First-principles data

Calculations on tetragonal spinel copper chromite (start: r²SCAN+U) with spin-polarised G0W0@r2SCAN+U yield an energy of the lowest unoccupied d state above the CBM (G0W0 from r2SCAN+U) of 0.00 eV.
Calculations on the (3 3 1) surface plane of YZrFe4 (space group F-43m) with r2SCAN yield an E_surf of 2.04 J/m2.
With r2SCAN, we obtain for SmPdAl (space group Pnma) a B_0 of 98 GPa.
Calculations on the (3 1 1) surface plane of Ta3Ni7 (space group C2/m) (no spin) with r2SCAN+rVV10 yield an E_vac − E_F of 4.94 eV.
With r2SCAN, we obtain for ZnMnSi2O6 (space group C2/c) a maximum magnetic moment on an individual atom of 4.07 μB, a saturation magnetization of 0.00 T and an energy by which FM order is favored over the best competing order of -1 meV per magnetic atom.
Calculations on chalcopyrite zinc germanium phosphide with r2SCAN yield a total magnetic moment per atom of 0.00 μB/atom.
Calculations on HgGa2Se3 (space group Pmma) (temperature: 300, grain: 20) with r2SCAN yield a c-axis phonon thermal conductivity κ_ph at T = 300 K (Boltzmann transport equation, r²SCAN meta-GGA) of 0.49 W/(m·K).
With r2SCAN, we obtain for ScV5Ge5 (space group C2/m) a shear modulus of 97 GPa and a Young's modulus of 230 GPa.
Calculations on chalcopyrite zinc silicon arsenide (space group I-42d) (temperature: 300, grain: 20) with PBEsol yield a maximum directional κ_lat at T = 300 K from the phonon BTE with PBEsol force constants of 20.04 W/(m·K), a κ_l,avg (300 K, isotopically pure, BTE, PBEsol) of 19.80 W/(m·K), a 4ph share of the total scattering rate of heat-carrying phonons in a PBEsol phonon BTE calculation at 300 K of 13.0 %, a mean free path at which the normalised cumulative κ_ph reaches 0.5 at 300 K in PBEsol BTE calculations of 277.1 nm, a κ_lat (a axis, 300 K, PBEsol BTE) of 20.04 W/(m·K) and a b-axis lattice thermal conductivity κ_lat at 300 K (PBEsol, phonon BTE) of 20.04 W/(m·K). As measured, it has a thermal conductivity of 14 W/(m K) (298 K).
Calculations on Ag2GeS3 (space group Cmc2_1) with phonons at Γ and the response to a field (r2SCAN+rVV10) yield a zero-frequency dielectric constant ε(0) given to AMSET of 10.2 and an effective polar optical phonon energy of 27 meV.
Calculations on half-Heusler ZrNiSn (space group F-43m) with G0W0@r2SCAN (with r2SCAN's spin-orbit coupling added) yield a minimum vertical band gap from one-shot GW with spin-orbit coupling of 1.51 eV and a calculated minimum direct gap minus fundamental gap from G0W0 with spin-orbit coupling of 0.48 eV.
Calculations on Sr2Al2O5 (space group Pbca) with r2SCAN yield a shear modulus of 51 GPa and a Young's modulus of 129 GPa.
With Boltzmann equation in r2SCAN, we obtain for SrDy2O4 (space group Pnma) an off-diagonal share of the lattice thermal conductivity at 600 K from r2SCAN Boltzmann transport of 23.86 %, a lattice thermal conductivity anisotropy ratio κ_max/κ_min at 600 K (BTE, r2SCAN) of 2.13, a κ_lat along the lowest-conductivity axis (T = 600 K, BTE, r²SCAN) of 1.70 W/(m·K), an average relative linewidth ⟨Γ/ω⟩ at 600 K from the r2SCAN phonon Boltzmann equation of 6.12 % and an average κ_L (r2SCAN, 600 K) of 2.35 W/(m·K).
With r2SCAN, we obtain for MgAg5 (space group P-62m) a B_0 of 93 GPa.
With r2SCAN, we obtain for BiMg2GaN4 (space group Pmn21) a volume of 13.5 Å3/atom.
With HSE06, we obtain for BaMg2(AsO4)2 (space group R-3) (temperature: 300) a c-axis lattice thermal conductivity at 300 K from the Boltzmann transport equation with HSE06 of 1.15 W/(m·K).
With phonons at Γ and the response to a field (r2SCAN), we obtain for Sr3Al2O6 (space group C2/c) (temperature: 900, bands: hse06, carriers: electrons, doping: 19) a zero-frequency dielectric constant ε(0) given to AMSET of 12.1 and an effective polar optical phonon energy of 51 meV.
With r2SCAN, we obtain for the (2 0 1) surface plane of La4GeTe3 (space group Cmmm) an E_vac − E_F of 2.85 eV.
With HSE06, intrinsic part, bands filled at 300 K, we obtain for dihafnium nitride (Hf2N) (space group P4_2/mnm) a spin Hall conductivity (HSE06) of -294 ħ/e S/cm and a SHC for spin along the spin-current direction (HSE06) of 245 ħ/e S/cm.
Calculations on YInS3 (space group Pnma) with r2SCAN yield an average sound velocity v_m of 3.11 km s⁻¹, a fastest elastic wave speed in any crystal direction of 5.96 km s⁻¹, a speed of the slowest acoustic mode in its slowest direction of 2.43 km s⁻¹, an acoustic impedance Z (polycrystal) of 24.5 MRayl and an amorphous limit of the lattice thermal conductivity at 300 K from the Cahill model of 0.72 W/(m·K).
With HSE06 with spin-orbit coupling where it matters, at 300 K, we obtain for TmZnAsO (space group P4/nmm) (remark: without spin-orbit coupling) a HSE06 electron DOS mass of 0.41 m_e.
Calculations on zinc-blende GaSb (space group F-43m) with HSE06 yield a calculated minimum direct band gap of 0.88 eV. When it is measured, the band gap is 0.7 eV (ZnS type, 298 K).
Calculations on the (001) surface of SbO(AsO4) (space group P212121) with r2SCAN yield an E_surf of 1.05 J/m2.
With r2SCAN+rVV10, we obtain for ordered Hg0.5Zn0.5Te0.75Se0.25 (space group C2) a r2SCAN-BTE phonon thermal conductivity at 300 K, maximised over all directions of 0.99 W/(m·K).